DFT results

DFT (r2SCAN) run on amorphous In-Ga-Zn oxide (In:Ga:Zn = 1:3:2), O atom (bonded to 2 Ga and 1 Zn; 2.72 Å from the defect) at interstitial H (charge +1; as a hydroxyl; nearest metals Ga at 2.3 Å, Zn at 2.4 Å, Zn at 2.7 Å, Zn at 2.7 Å and Ga at 3.2 Å) (remark: such values missed their lab check; a learned potential made the glass) finished: C_Q (e²qQ/h) of ¹⁷O = 3.51 MHz, quadrupolar asymmetry parameter η_Q = 0.40
LAK on r2SCAN geometries run on amorphous InGaZnO₄ with a low mass density of 5.53 g cm⁻³, O atom (bonded to 1 In, 1 Ga and 1 Zn at 1.83 to 2.07 Å), defect-free, quenched sample 8 (remark: such values missed their lab check; a learned potential made the glass) finished: C_Q (e²qQ/h) of ¹⁷O = 4.77 MHz
DFT (r2SCAN) run on amorphous 4:1:1 indium-gallium-zinc oxide, O atom (bonded to 3 In and 1 Ga; 2.73 Å from the defect) at an O vacancy (charge 0; the missing O was bonded to 3 In and 1 Ga; nearest metals Ga at 1.5 Å, In at 1.8 Å, In at 2.3 Å, In at 2.8 Å and In at 3.8 Å) (remark: such values missed their lab check; a learned potential made the glass; the sign means little, as η is near 1) finished: C_Q (e²qQ/h) of ¹⁷O = 3.05 MHz, quadrupolar asymmetry parameter η_Q = 0.99
DFT (r2SCAN) run on amorphous In₂O₃ (a-In₂O₃), O atom (bonded to 4 In; 2.89 Å from the defect) at an O vacancy holding one H (charge +1; as H on metal; the missing O was bonded to 3 In; nearest metals In at 1.6 Å, In at 2.2 Å, In at 2.4 Å, In at 3.1 Å and In at 3.8 Å) (remark: such values missed their lab check; a learned potential made the glass; includes a lasting rearrangement of the glass) finished: C_Q (e²qQ/h) of ¹⁷O = -1.97 MHz, quadrupolar asymmetry parameter η_Q = 0.20
LAK on r2SCAN geometries run on amorphous Ga₂O₃ (a-Ga₂O₃), O atom (bonded to 3 Ga; to 4 Ga without the defect; 3.91 Å from the defect) at an O vacancy holding one H (charge -1; as H on metal; the missing O was bonded to 4 Ga; nearest metals Ga at 1.2 Å, Ga at 1.5 Å, Ga at 3.2 Å, Ga at 3.4 Å and Ga at 3.4 Å) (remark: such values missed their lab check; a learned potential made the glass; metals trap two of the electrons, and in HSE06 such forms are almost never as stable as charge +1) finished: C_Q (e²qQ/h) of ¹⁷O = 4.13 MHz
LAK on r2SCAN geometries run on amorphous 5:1:6 indium-gallium-zinc oxide, O atom (bonded to 2 In and 2 Zn; 3.60 Å from the defect) at an O vacancy (charge +2; the missing O was bonded to 2 In and 1 Ga; nearest metals In at 2.2 Å, Ga at 2.5 Å, Zn at 3.2 Å, Zn at 3.3 Å and In at 3.3 Å) (remark: such values missed their lab check; a learned potential made the glass; includes a lasting rearrangement of the glass) finished: C_Q (e²qQ/h) of ¹⁷O = 4.97 MHz
LAK on r2SCAN geometries run on amorphous InZnO_x (In/Zn = 5/1), O atom (bonded to 4 In at 2.05 to 2.40 Å), defect-free, quenched sample 2 (remark: such values missed their lab check; a learned potential made the glass) finished: C_Q (e²qQ/h) of ¹⁷O = -2.12 MHz
r2SCAN with semicore states run on amorphous Ga-Zn oxide (Ga:Zn = 1:2), O atom (bonded to 1 Ga and 3 Zn at 1.86 to 2.10 Å), defect-free, quenched sample 1 (remark: such values missed their lab check; a learned potential made the glass) finished: C_Q (e²qQ/h) of ¹⁷O = -1.77 MHz